Calculated properties

formula, symmetry, method, remark, result
AgAsN2, I-42d, RS-DDH, -, calculated energy gap 1.78 eV
Ni₃PtN, #221, OFR2, -, N(E) within ~0.2 eV of EF 1.351 states/eV per atom
EuInAlGe2, P3m1, HSE06, without LO-TO splitting, top zone-centre optical mode 268 cm-1
W₂OF₈, #12, vdW-DF-C09, -, N(E) within ~0.4 eV of EF 0.485 states/eV per atom
Ni₂Si, #189, PBEsol, -, N(E) within ~0.2 eV of EF 0.343 states/eV per atom
MgGdPtGe₂, #119, r²SCAN, -, formation energy per atom -0.82 eV/atom
SrIrRhO₆, #149, LDA, doubtful, formation energy per atom -1.66 eV/atom
La3YSe6, P3m1, r²SCAN, -, cell volume per atom 29.5 Å^3/atom